Simulation summary

According to mBEEF, ScB3N4 (space group #115) has a formation energy of -0.9 eV per atom. At the LDA level, AgIn3As2Se2 (space group P-4m2) shows a formation energy of -0.3 eV per atom. According to PBEsol, BiNi4In4Sb3 (space group #215) has a formation energy of -0.1 eV per atom. At the PBEsol level, YRuGa (space group P-6m2) shows a formation energy of -0.4 eV per atom.